Computed values

* oxidation of the Ge-Ge bond of cluster-model germanium, Ge(GeH<sub>3</sub>)<sub>3</sub>-GeH<sub>3</sub>, by H<sub>2</sub>O<sub>2</sub> with added NH<sub>3</sub> in water, one-step oxidation mechanism, with 3 additional explicit waters, etchant as a preformed complex at 1 M: ωB97M-V/SMD//B3LYP-D4 (remark: this method missed its lab check) E<sub>elec</sub>(RC) rel. to isolated reactants -33.5 kJ/mol, electronic energy ΔE of the product complex referenced to the free reactants -371.8 kJ/mol
* Nb(CH<sub>2</sub>)(CH<sub>3</sub>)<sub>2</sub>Cl<sub>2</sub> + CH<sub>4</sub> abstraction channel of the gas-phase Nb(CH<sub>3</sub>)<sub>3</sub>Cl<sub>2</sub> + CH<sub>3</sub> reaction: ωB97X-D3(BJ) Δ‡S at 298 K and 1 bar (doublet PES, referenced to separated reactants) -127.5 J/(mol K), ZPE(TS) − ΣZPE(isolated reactants) for the doublet path -0.9 kJ/mol